HSE06@PBE gives spinel Sn3N4 in Fd-3m a calculated band gap of 1.55 eV. As measured, Sn3N4 (Fd-3m) has a band gap of 1.55 eV (γ, spinel).
rSCAN gives TiTa2NbAl12 in Pmmm (+6.75% shear strain between [010] and [001]) a calculated band gap of 0.00 eV.